Computed values

interfacial Ge dangling bond (Si₂Ge back-bonds) at SiO2 on unstrained Si0.5Ge0.5(001), 0.5 Å into the Si0.5Ge0.5 from interface 2, total charge 0, reaction: Ge-H → H in one of that atom's back bonds | HISS + transition-state theory with a kT/h prefactor (remark: one path at one site in one model; the same calculation in HSE06 missed its lab check) | log10 of the ZPE-corrected forward rate constant in s⁻¹ at 125 °C: -7.4 | log10 of the ZPE-corrected forward rate constant in s⁻¹ at 400 °C: 1.1
a Si dangling bond (backed by three Si) near the interface of HfSiO4 on Si(001), 0.5 Å into the Si from interface 2, the lower (001) face of Si against HfSiO4, total charge 0, reaction: Si-H + H′2 → Si-H′ + HH′ | r²SCAN + transition-state theory with a kT/h prefactor (remark: one path at one site in one model; the same calculation in HSE06 missed its lab check) | log10 of the ZPE-corrected forward rate constant in s⁻¹ at 125 °C: -17.5 | log10 of the ZPE-corrected forward rate constant in s⁻¹ at 400 °C: -4.8 | log10 of the backward rate constant in s⁻¹, including ZPE correction, at 125 °C: -17.7 | log10 of the backward rate constant in s⁻¹, including ZPE correction, at 400 °C: -5.0
near-interface C dangling bond backed by three Si, SiO2 on the polar faces of 4H-SiC, model 3, 0.7 Å into the 4H-SiC from interface 2, the C face, (000-1), of 4H-SiC against SiO2, total charge +1, reaction: C-H → bare C + H in a nearby bond | HSE06 + transition-state theory with a kT/h prefactor (remark: one path at one site in one model; the bonds that change differ from those named; this method missed its lab check) | log10 of the ZPE-corrected forward rate constant in s⁻¹ at 125 °C: -25.4 | log10 of the ZPE-corrected forward rate constant in s⁻¹ at 400 °C: -9.5
As DB (backed by 2 Ga + 1 In) near the Al2O3/In0.5Ga0.5As(110) interface, 1.0 Å into the In0.5Ga0.5As from interface 1, the upper (110) face of In0.5Ga0.5As against Al2O3, total charge 0, reaction: among the atoms of As• + HCl, a step that breaks As-Ga, Al-O, Al-O, Al-O, Al-Cl and O-H and forms As-Cl, Ga-O, Al-O, Al-H, O-Al, Al-O and Al-H | r²SCAN+rVV10 + transition-state theory with a kT/h prefactor (remark: one path at one site in one model; a more direct path may be much lower; may include a change elsewhere in the stack; the reactants have a lower arrangement; not checked against measurements) | log10 of the ZPE-corrected forward rate constant in s⁻¹ at 125 °C: -11.5 | log10 of the ZPE-corrected forward rate constant in s⁻¹ at 400 °C: -1.3